Simulation summary

Within r2SCAN+rVV10//rev-vdW-DF2, the molybdenum acetylacetonate complex Mo(acac)2 adsorbed on Mo(111) (acac: acetylacetonate) (remark: the same calculation in rev-vdW-DF2 missed its lab check) is found to have a formation energy (against Mo(s), CH4(g), H2O(g) and H2(g)) of 5.78 eV. Within optB88-vdW//rev-vdW-DF2, CHCCHCCH adsorbed on Ir(100) (remark: the same calculation in rev-vdW-DF2 missed its lab check) is found to have a formation energy (against CH4(g) and H2(g)) of 4.34 eV.